First-principles data

As₂CoLi₂Mn (P4̄m2), Cd-on-Li substitution, site fraction 1/8
functional: GGA-PBE
remark: doubtful
lattice constant a: 3.840 Å
lattice constant c: 6.269 Å
mean distance from the doped site to its 9 nearest neighbours: 2.853 Å
change in volume per atom: 2.388 %

BiSbSeTe₂ (C2/m), nanosheet, 1-layer slab
functional: HSE06@PBE
theoretical smallest direct gap: 1.463 eV